First-principles data

| Crystal | Space group | Theory | Bulk modulus B0 [GPa] |
|---|---|---|---|
| orthorhombic Pt3 Rh2 Y1 | No. 65 | DFT-r2SCAN | 205 |
| cubic Cu4 Mg1 Nd1 | No. 216 | DFT-r2SCAN | 95 |